1. InAgFr₂Cl₆ (#225), neutral chlorine-site vacancy (VCl), 40-atom cell: RS-DDH (remark: doubtful) total magnetic moment per cell 1 μ_B
2. LiSb₃O₈ (#14), palladium substituting for lithium (PdLi), 1 in 4: r²SCAN+D3(BJ)-ATM (remark: doubtful: the moment doesn't fit the electron count, so bands are partly filled on this k-mesh) total magnetic moment per cell 1.861 μ_B, maximum atom-resolved spin moment 1.350 μ_B
3. Al₅GaAs₄Sb₂ (#156), lead substituting for aluminum (PbAl) (site 2 of 5), 1 in 20: revPBE0 (remark: doubtful) total magnetic moment per cell 0.000 μ_B, maximum atom-resolved spin moment 0.000 μ_B
4. Al₂MgO₄ (#63), hydrogen substituting for oxygen (HO) (next to 4 Al), 1 in 40: GGA-PBEsol total magnetic moment per cell 1 μ_B, maximum atom-resolved spin moment 0.107 μ_B
5. LiNbO3-type ZnGeO3 (R3c), Rh substituting for Ge, 25% Rh: GGA-PBEsol total magnetic moment per cell 1 μ_B, maximum atom-resolved spin moment 0.469 μ_B
6. orthorhombic CuGeO₃, sodium substituting for germanium (NaGe), 1 in 6: rVV10 (remark: not the ground state) total magnetic moment per cell 5 μ_B, maximum atom-resolved spin moment 0.643 μ_B
7. TaLaBa₂O₆ (#12), rubidium substituting for barium (RbBa), 8.33% Rb: GGA-PBEsol (remark: doubtful: the moment doesn't fit the electron count, so bands are partly filled on this k-mesh) total magnetic moment per cell 0.799 μ_B, maximum atom-resolved spin moment 0.046 μ_B
8. ordered Hf₀.₅Zr₀.₅S₁.₅Te₀.₅ (#10), antimony substituting for hafnium (SbHf) (4-fold site), 1 in 4: DFT-LDA (remark: doubtful) total magnetic moment per cell 0.001 μ_B, maximum atom-resolved spin moment 0.000 μ_B